{"formula": "low-density a-InGaZnO4 (ρ = 5.24 g/cm³)", "case": "Ga atom (bonded to 4 O at 1.83 to 1.91 Å), no defects, quench #1", "xc": "DFT (r2SCAN)", "remark": "such values missed their lab check; a learned potential made the glass", "quadrupole coupling C_Q of ⁷¹Ga [MHz]": -11.2, "field-gradient asymmetry η": 0.83}